| compound | space group | case | method | remark | result |
|---|---|---|---|---|---|
| ThCrGeO7 | R3m | - | DFT-r2SCAN | without LO-TO splitting | highest-frequency Γ mode without LO–TO splitting 1003 cm-1 |
| ScI3 | P63/mmc | - | DFT-HSE06 | - | calculated Eg (direct) 2.44 eV |
| ScAgHg2 | Fm-3m | - | DFT-PBEsol | - | E_form -0.4 eV atom⁻¹ |
| Zr3CN2 | P-3m1 | wavelength: 800, thickness: 10 | PBEsol, for the best-conducting or the mean polarisation | above a zero of ε1 at 2.28 eV that is too damped to count | lowest plasmon energy for the most conductive or the average polarisation 15.48 eV |
| rubidium dibromoiodide | P21/m | - | r2SCAN+rVV10 | - | lowest optical phonon frequency ω_opt(Γ) 12 cm-1; maximum phonon frequency ω_max at Γ (with NAC) 203 cm-1 |
| gamma-titanium aluminide | - | - | DFT-PBEsol | - | net magnetization 0.0 μB per atom |
| Zn3CuSc2 | R-3m | - | linear response in PBEsol | - | electron-phonon coupling constant λ 0.45 |
| Lu4B2O15C3 | C2/c | - | r2SCAN, of the electrons alone, at long wavelengths | - | real part of the refractive index 1.714; double refraction 0.149 |